Computed values

Calculations on Sn₃Te₂Se [No. 164] with r2SCAN meta-GGA yield an energy of formation of -0.30 eV per atom.